Crystal  Symmetry  Functional  Volumetric mass density [g/cc]  Formation energy ΔEcp relative to the most competing phases [meV/atom]  Cohesive energy per atom [eV/atom]
Mg4PoSe3  C2/m  r2SCAN  5.00  71  3.30